Calculated properties

3C-SiC (F-43m), Bi on Si's site, with the pure elements as reservoirs by HSE06 (remark: not checked against measurements) => E_form (EF at midgap) 4.99 eV, q minimizing the formation energy E_f(q) at EF = Eg/2 above the VBM 1 e, formation energy in the +1 charge state with the Fermi level at the valence band maximum 3.88 eV
Ru(0001) (clean) vs. a-SiO2 (4.1 OH nm⁻²), initial uptake of WCl5 with no inhibitor, precursor partial pressure 10 Pa by transition-state theory on r2SCAN+rVV10 (no better than guessing on published processes) (remark: this method missed its lab check on sticking probabilities; first steps on ideal surfaces, not a film's selectivity; one patch of a glass that a learned potential made; the slab has a lower form; this approach missed its lab check on selectivity; uptake on Ru(0001) may be too high) => log10 of the uptake rate ratio of Ru(0001) to SiO2 at 250 °C 0.1, log10 of the uptake rate ratio of Ru(0001) to SiO2 at 400 °C 0.7, log10 of the uptake rate ratio of Ru(0001) to SiO2 at 550 °C 1.2